Ta₂CoSi₂ (C2/m), substitutional Pt impurity at the Co site, on 1 of 6 sublattice sites | HSE06 hybrid DFT | electronic density of states near the Fermi level (within about 0.4 eV): 0.308 states/eV per atom
Ge₃Si₃C₄ (Imm2), substitutional P impurity at the Ge site (site 1 of 3), on 1 of 15 sublattice sites | r2SCAN+rVV10+SOC | electronic density of states near the Fermi level (within about 0.4 eV): 0.153 states/eV per atom
TiNb₃Co₈ (P3m1) | r2SCAN meta-GGA (remark: doubtful) | electronic density of states near the Fermi level (within about 0.4 eV): 1.209 states/eV per atom | spin polarisation in the vicinity of the Fermi level: -21.18 % | maximum local spin moment: 1.782 μ_B
NbWO4 (I41md), neutral W vacancy, 36-atom cell | r2SCAN+SOC | electronic density of states near the Fermi level (within about 0.4 eV): 0.271 states/eV per atom
Y5SbSe4 (C2/m), P substituting for Se (site 2 of 2), 1 in 20 | DFT (PBEsol) | electronic density of states near the Fermi level (within about 0.4 eV): 0.456 states/eV per atom
MoPb₃O₈ (Immm) | SCAN+rVV10 | electronic density of states near the Fermi level (within about 0.4 eV): 0.216 states/eV per atom
Mg2ScZn (F-43m), neutral Mg vacancy (next to 4 Mg and 4 Sc), 32-atom cell | r2SCAN meta-GGA | electronic density of states near the Fermi level (within about 0.4 eV): 0.442 states/eV per atom
Pd₃AuBi₂Sb₆ (R3̄) | DFT (PBEsol) | electronic density of states near the Fermi level (within about 0.4 eV): 0.410 states/eV per atom
Hf₄C₃O (Cmmm), substitutional N impurity at the C site (site 1 of 2), on 1 of 12 sublattice sites | v2-sregTM | electronic density of states near the Fermi level (within about 0.4 eV): 0.228 states/eV per atom
Sn3Ge7 (Imm2), neutral Sn vacancy (site 3 of 3), 30-atom cell | DFT (PBEsol) | electronic density of states near the Fermi level (within about 0.4 eV): 0.267 states/eV per atom
Mg₂LaPd₂ (I4/mmm) | r2SCAN meta-GGA | electronic density of states near the Fermi level (within about 0.4 eV): 0.486 states/eV per atom
CuPb₂ (Fm3̄m) | HISS (remark: doubtful) | electronic density of states near the Fermi level (within about 0.4 eV): 0.524 states/eV per atom
Zr₂GaN (P6₃/mmc), neutral Ga vacancy defect, 32-atom host supercell | HSE06 hybrid DFT | electronic density of states near the Fermi level (within about 0.4 eV): 0.338 states/eV per atom
ScRu2Ge2 (I4/mmm) | OFR2 | electronic density of states near the Fermi level (within about 0.4 eV): 0.546 states/eV per atom
Ta₆CoSn₂ (P31m) | DFT-LDA | electronic density of states near the Fermi level (within about 0.4 eV): 0.657 states/eV per atom
Nb₅Fe₄Si₄ (I4/m) | HISS | electronic density of states near the Fermi level (within about 0.4 eV): 0.401 states/eV per atom
NbW₃S₆Te₂ (P3m1) | r2SCAN+D3(BJ) | electronic density of states near the Fermi level (within about 0.4 eV): 0.249 states/eV per atom
NbO (Pm3̄m) | r2SCAN+SOC | electronic density of states near the Fermi level (within about 0.4 eV): 0.371 states/eV per atom
Y₂IrNiAl (Imm2) | BEEF-vdW | electronic density of states near the Fermi level (within about 0.4 eV): 0.761 states/eV per atom
Y₂PdAu₃Ga₄ (P4̄m2), neutral Au vacancy defect (4-fold site), 30-atom host supercell | r2SCAN meta-GGA | electronic density of states near the Fermi level (within about 0.4 eV): 0.416 states/eV per atom
La₃TiSb₅ (P6₃/mcm), substitutional As impurity at the Sb site (8-fold site), on 1 of 20 sublattice sites | r2SCAN+SOC | electronic density of states near the Fermi level (within about 0.4 eV): 0.315 states/eV per atom
η-Ti₄Cu₂O | DFT (PBEsol) | electronic density of states near the Fermi level (within about 0.4 eV): 0.896 states/eV per atom | spin polarisation in the vicinity of the Fermi level: -2.87 % | maximum local spin moment: 0.080 μ_B
TiRhPtZn (I-4m2), Mn substituting for Rh, 20% Mn | r2SCAN+rVV10 | electronic density of states near the Fermi level (within about 0.4 eV): 0.406 states/eV per atom | spin polarisation in the vicinity of the Fermi level: -10.38 % | total spin moment per cell: 3.109 μ_B | maximum local spin moment: 3.762 μ_B
CaRuGa₂ (R3̄m), substitutional Co impurity at the Ru site, on 1 of 8 sublattice sites | r2SCAN+SOC | electronic density of states near the Fermi level (within about 0.4 eV): 0.457 states/eV per atom